Calculated properties

## gaseous Nb(NtBu)Cl2, name: (tert-butylimido)dichloroniobium
binary-encounter-Bethe (BEB) theory on Hartree-Fock orbitals with an ωB97M-V threshold results
remark: not checked against measurements; Hartree-Fock's electronic state may differ from DFT's
total electron-impact ionization cross section Q_ion(10 eV): 0.200 Å²
total electron-impact ionization cross section Q_ion(12 eV): 0.583 Å²
total electron-impact ionization cross section Q_ion(15 eV): 2.57 Å²
total electron-impact ionization cross section Q_ion(20 eV): 7.72 Å²
total electron-impact ionization cross section Q_ion(30 eV): 14.9 Å²
total electron-impact ionization cross section Q_ion(50 eV): 20.9 Å²

## α-Al2O3, substitutional C on the O site, charge 0, spin 1, about C2 symmetry, nucleus: O with 4 Al at 1.86 to 1.95 Å, 2.91 Å from the atom with the most spin, mean of 2 alike
DD-PBE0 on HSE06 geometries results
isotropic ¹⁷O HFCC: -2.97 MHz
¹⁷O anisotropic hfi parameter (A∥ − a)/2: -1.28 MHz
nuclear quadrupole coupling constant of ¹⁷O: 2.36 MHz
Voronoi spin population of the atom: 0.012 electrons

## β-Si3N4(0001) with 6.0 NH2 and 6.0 NH per nm², N atom (in ClH7HfN3Si; bonded to H, Si and Hf) of the adsorbed product of the step Hf-N-H* + SiH2Cl2 → Hf-N-SiH2Cl* + HCl (earlier: HfCl4 binds at N-H and loses Cl as HCl, then NH3 replaces the grafted group's Cl with NH2, releasing HCl (three times)), coverage 0.67 per nm²
r2SCAN ΔSCF on r2SCAN+rVV10 geometries results
remark: not checked against measurements; the product may have lower forms
ΔEB(N 1s) relative to N bound to 3 H in NH3(g): -5.61 eV
initial-state term of ΔEB(N 1s) relative to N attached to 3 H in NH3 gas: -2.46 eV
final-state contribution to the N 1s core-level shift relative to N bonded to 3 H in gas-phase NH3: -3.15 eV

## slab model of the monoclinic HfO2 (001) surface (P21/c, free-standing, 7 cation layers), clean surface
HSE06 on r2SCAN+rVV10 geometries results
remark: not checked against measurements
surface energy γ (mean of both faces): 1.62 J m-2
ΔE vs. bulk monoclinic (P21/c): 379.8 meV per cation
size of the vacuum-level shift from one face to the other: 0.01 eV

## Cl at the Σ5 (310)[001] symmetric tilt grain boundary in fcc Ir, 1.07 solute atoms per nm²
RPBE results
remark: the same calculation in r2SCAN missed its lab check
min. E_seg, E(most stable segregation site) − E(most stable site in bulk Ir): -2.13 eV

## gaseous TeS, name: tellurium monosulfide
B2GP-PLYP-D3(BJ)//ωB97X-D3(BJ) results
remark: the singlet is spin-contaminated, so the true gap is probably about twice this
triplet-to-singlet electronic energy change: 0.23 eV

## a-InGaZnO4, Ga atom (bonded to 5 O and 1 H; to 5 O without the defect; 1.83 Å from the defect) at interstitial H (charge -1; as H on metal; nearest metals Zn at 1.6 Å, Ga at 1.8 Å, Ga at 2.7 Å, In at 3.1 Å and Ga at 3.3 Å)
DFT (r2SCAN) results
remark: such values missed their lab check; a learned potential made the glass; usually not the lowest form at this charge
⁷¹Ga quadrupolar coupling constant C_Q: -11.5 MHz
EFG tensor asymmetry: 0.21

## H segregated to the coincidence interface between Ir(111) and TiN(001), 1.02 nm² of interface per solute atom, surface cell ratio 16:11, relative rotation 4.3°, residual TiN strain 3.6% / 0.3%
DFT (r2SCAN) results
remark: this method missed its lab check; an idealized interface, with no sites tried inside the TiN
change in Griffith work of interfacial separation per solute atom (Rice-Wang, negative if embrittling), solute on the iridium fracture surface: -0.73 eV
ΔW_sep per unit area, solute staying with the Ir slab on separation: -0.11 J m-2

## SiC [P63mc], 4H, relaxed (pure) shear in the (11-20)[0001] system
DFT (r2SCAN) results
energy increase ΔE relative to the unsheared crystal at 1.4% shear strain: 1.1 meV atom⁻¹
energy increase ΔE relative to the unsheared crystal at 3.5% shear strain: 6.8 meV atom⁻¹
energy increase ΔE relative to the unsheared crystal at 7% shear strain: 27.2 meV atom⁻¹
energy increase ΔE relative to the unsheared crystal at 10.5% shear strain: 60.8 meV atom⁻¹
energy increase ΔE relative to the unsheared crystal at 14% shear strain: 107.2 meV atom⁻¹
energy increase ΔE relative to the unsheared crystal at 17.5% shear strain: 165.7 meV atom⁻¹

## the gas-phase reaction CH2CHOH → C2H2 + H2O
transition-state theory on PBE0-D3(BJ) with Lindemann falloff results
remark: the same calculation in ωB97M-V missed its lab check on main-group rates
log10 of the pressure-dependent rate constant in s⁻¹ at 300 °C and 100 Pa of N2: -16.6

## surface reaction Al(CH3)3Cl_ads → Al(CH3)2Cl_ads + CH3_ads over Rh(211)
harmonic transition-state theory on rev-vdW-DF2 results
remark: this method missed its lab check on barriers
log10 of the reverse rate constant in s⁻¹ at 300 °C, per site at unit coverages: -2.3

## tetragonal P42/nmc HfO2 with Ce substituting 6.25% of the cations, in-plane cell vectors of the polar phase's (001) plane scaled by -1% biaxial strain, own orientation of lowest energy, one special quasi-random Hf30Ce2O64 cell
r2SCAN+rVV10 results
mean qB(Ce): 2.42 e
mean qB(Hf): 2.74 e
mean qB(O): -1.36 e

## the gas-phase dissociative electron attachment e⁻ + PdO → Pd⁻ + O
CCSD(T)//ωB97X-D3(BJ) results
remark: not checked against measurements
thermochemical onset at 0 K: 1.77 eV

## breaking of the silicon-silicon bond in Si(SiH3)(OH)F-SiH3 (a molecular model of silicon) by the OH⁻ ion in water, explicit solvation by 3 further H2O, 1 mol dm⁻³ etchant, by an associative mechanism
ωB97M-V/SMD//B3LYP-D4 results
remark: this method missed its lab check
ΔG of the reactant complex vs. separated reactants (25 °C): -25.3 kJ/mol
first transition-state Gibbs energy referenced to infinitely separated reactants (silicon–oxygen bond formation and 2 hydrogen transfers, 25 °C): 17.5 kJ/mol
G_rel of the 1st intermediate (adduct, T = 25 °C, referenced to separated reactants): -27.8 kJ/mol
Gibbs free energy of TS2 (Si–Si bond cleavage) relative to the separated reactants at 25 °C: -11.7 kJ/mol
Gibbs free energy of the second intermediate (bond cleaved, new group on the central atom) relative to the separated reactants at 25 °C: -28.4 kJ/mol
Gibbs energy ΔG of transition state 3 (hydrogen transfer step) with respect to infinitely separated reactants at 25 °C: -27.9 kJ/mol

## ScF3(100) at its fivefold site, top Sc atom (originally bonded to 5 F) carrying 1 I (the surface has 1 F fewer), periodic surface cell, 1.62 nm² in area
r2SCAN+rVV10 results
Bader charge of the Sc atom: 2.24 e
outward shift of the Sc atom: 0.02 angstrom
minimum bond length of the Sc atom to the surface: 1.98 angstrom
number of remaining Sc–surface bonds: 5

## bare RuAl(110), surface Al atom (bonded to 6 Ru and 4 Al, and to Ru of the adsorbate; level with the adsorbate-free surface's top heavy atom; one of 2 alike) beside reacted (benzene)(1,3-cyclohexadiene)ruthenium (split into C12H13Ru (on Al and Ru) and H (on Ru)), coverage 1.00 per nm²
r2SCAN ΔSCF on r2SCAN+rVV10 geometries results
remark: its lab check passed, but had no case like this; its calibration, in a metal, may not carry over; other products may be lower
Al 2p3/2 core-level binding energy relative to EF (calibrated against one experimental peak): 71.90 eV

## BuOH adsorbed on bare Cu2O(111), molecularly adsorbed at 0.81 per nm²
HSE06-D3//r2SCAN+rVV10 results
E_ads (negative for stable adsorption): -1.61 eV

## non-crystalline In-Zn oxide of metal composition In:Zn = 5:1, In atom (bonded to 6 O at 2.15 to 2.27 Å), pristine structure from quench run 2
DFT (r2SCAN) results
remark: such values missed their lab check, which had only other elements; a learned potential made the glass
¹¹⁵In nuclear quadrupole coupling constant (C_Q): 142 MHz
EFG tensor asymmetry: 0.45

## monoclinic (P21/c) ZrO2 with Ce on 12.5% of the cation sites, with the dopants filling adjacent cation planes in turn, normal to the polar phase's a axis, stress-free, Zr28Ce4O64 cell
r2SCAN+rVV10 results
mean qB(Ce): 2.40 e
mean qB(Zr): 2.68 e
mean qB(O): -1.32 e

## chain-C6 adsorbed on Al-terminated Al3Ti(110), chain-C6: a chain of bare carbon atoms
rev-vdW-DF2 results
remark: this method missed its lab check
reaction energy of formation from gaseous CH4 and gaseous H2: 10.11 eV

## a-HfO2-coated a-SiO2, Si atom (bonded to 4 O at 1.61 to 1.65 Å; 2.8 Å from the defect's centre; 1.8 Å into the amorphous SiO2 from the interface) at interstitial H (charge -1; 2.3 Å into the amorphous SiO2 from the interface) in a stack
PBEsol ΔSCF on HSE06 geometries results
remark: atoms' shifts narrowly missed their lab check; one small model of the interface; the frozen core made Si's shifts 12% too large in test molecules
Si 2p chemical shift relative to the same atom in the absence of the defect: -0.88 eV
initial-state contribution to the Si 2p core-level shift relative to the same atom without the defect: -0.86 eV
final-state component of the Si 2p CLS vs. the same atom in the defect-free cell: -0.02 eV

## transition state of the gas-phase abstraction Ru(CH2CHCHCH2)(PhEt) + H → Ru(cyclo[C(CH2CH2)CHCHCHCHCH])(CH2CHCHCH2) + H2, doublet path; PhEt: ethylbenzene
ωB97X-D3(BJ) results
r(C–H) for the bond being broken: 1.39 angstrom
MBO of the breaking C–H bond: 0.44
H–H bond-forming distance: 0.93 angstrom
forming H···H Mayer bond order: 0.55

## Ru2Si [Pnma], jump of one host Si atom into a neighboring Si vacancy, 3.47 Å jump with fractional vector -0.5, 0, -0.3
RPBE + a wind-force scattering model results
remark: the same calculation in r2SCAN missed its lab check; its sign is often wrong in transition metals
wind effective valence times resistivity, K, with the current parallel to the atomic jump (negative sign for a wind force along the electron flow): 136 μΩ cm

## reaction Ru(tmm)(CO)2* → Ru(CO)2* + tmm* on Ru(0001) precovered with 9.8 O per nm², 1.02 nm² cell, tmm: trimethylenemethane
harmonic transition-state theory on r2SCAN+rVV10//rev-vdW-DF2 results
remark: the same calculation in rev-vdW-DF2 missed its lab check on clean surfaces' barriers; the layer rearranges into a higher form than its reference, and a lower one may exist; the barrier may be too low, as DFT didn't follow the whole path; DFT didn't follow the whole path
lg(k_fwd/s⁻¹) at 200 °C: -21.8
lg(k_fwd/s⁻¹) at 300 °C: -15.9
lg(k_fwd/s⁻¹) at 400 °C: -11.7
log10 of the reverse rate constant in s⁻¹ at 300 °C, per site at unit coverages: -22.4

## S substituting for Al at the Σ5 (310)[001] symmetric tilt grain boundary in L12 Al3Sc, one solute atom per 1.06 nm²
DFT-PBEsol results
remark: not checked against measurements
lowest segregation energy, referenced to a substitutional site in bulk Al3Sc (negative values favour segregation): -1.78 eV

## beta-Ga2O3 [C2/m], substitutional Ca on the Ga site, Ga_oct site, defect charge -1
DFT (r2SCAN) results
distance from Ca to each of its 5th through 6th closest O neighbors: 2.31 angstrom
Ca–O stretching force constant for the 5th to 6th nearest O atoms: 3.4 eV/Å²

## gas-phase protolysis CoCp2 + HI → CoCpI + CpH
transition-state theory with Eckart tunneling on ωB97M-V//ωB97X-D3(BJ) results
remark: this method missed its lab check on rates; needs a change of spin, so may be far slower
common logarithm of the quartet-path rate coefficient (cm³ molec⁻¹ s⁻¹) in the high-pressure limit (HPL) at 100 °C: -21.4
common logarithm of the quartet-path rate coefficient (cm³ molec⁻¹ s⁻¹) in the high-pressure limit (HPL) at 200 °C: -19.5
common logarithm of the quartet-path rate coefficient (cm³ molec⁻¹ s⁻¹) in the high-pressure limit (HPL) at 300 °C: -18.2
common logarithm of the quartet-path rate coefficient (cm³ molec⁻¹ s⁻¹) in the high-pressure limit (HPL) at 400 °C: -17.3

## reactant complex of the gas-phase oxidative addition Rh(MeCp) + HCl → RhH(MeCp)Cl, 2S+1 = 3
PW6B95-D3(BJ)//ωB97X-D3(BJ) results
remark: not checked against measurements
enthalpy minus the summed enthalpies of the isolated reactants, all at 298 K: -46.5 kJ/mol

## the gas-phase silylation Rh(hfac)(CO)2 + SiH4 → Rh(SiH3)(CO)2 + Hhfac, Hhfac: hexafluoroacetylacetone (enol), hfac: hexafluoroacetylacetonate
r2SCAN-D4//ωB97X-D3(BJ) results
remark: not checked against measurements; DFT didn't confirm the whole path; the saddle lies below the separated products; a lower saddle may exist; part of the path wasn't followed, so the barrier may be higher
enthalpy of activation at 298 K measured from the separated reactants along the singlet path: 89.8 kJ/mol

## gas-phase dissociative ionization e⁻ + Ta(NtBu)(NEt2) → Ta(NEt2)⁺ (rearranged) + NtBu + 2 e⁻
B2GP-PLYP-D3(BJ)//ωB97X-D3(BJ) results
remark: not checked against measurements; a ground state's spin is unsure
thermochemical onset at 0 K: 12.61 eV

## amorphous Ga-Zn oxide (Ga:Zn = 1:5), Ga atom (neighbours O at 1.84, 1.85 and 1.87 Å; nearest metal Zn at 2.91 Å; 1.74 Å from the defect) with the most spin in its sphere at an O vacancy (charge +1; the missing O was bonded to 1 Ga and 3 Zn; nearest metals Ga at 1.7 Å, Zn at 1.9 Å, Zn at 2.5 Å, Zn at 2.7 Å and Ga at 3.2 Å)
DFT (r2SCAN) results
remark: a learned potential made the glass; this form is never the stable one in HSE06
s contribution to the local spin moment in the PAW sphere: 0.105 electrons
p contribution to the atom's net spin in its projector augmented-wave (PAW) sphere: 0.111 electrons
net spin of d character in the atom's projector augmented-wave sphere: 0.005 electrons

## reaction SeOBr(g) + e⁻ → SeBr⁺(g) + O⁻(g) + e⁻
r2SCAN-D4//ωB97X-D3(BJ) results
remark: not checked against measurements
thermochemical onset at 0 K: 11.65 eV